Computed values

With r²SCAN+rVV10//rev-vdW-DF2, we obtain for the RhCl(CO)₂* + Si* → Rh(CO)₂* + SiCl* step on the (211) surface of Rh (remark: this method puts whole depositions too far uphill; the slab's lower magnetic state isn't used) an energy change of the surface reaction, each species adsorbed on its own of -0.14 eV.